Formula	Case	Functional	Remark	Shortest C-O bond length between adsorbate and surface [Å]
CF2 adsorbed on Pt(111), with a quarter layer of O in fcc hollows (2×2)	coverage 0.94 per nm², intact	vdW-DF2	at best metastable, as a reacted form is lower in r2SCAN+rVV10; a bond of the surface opens	1.30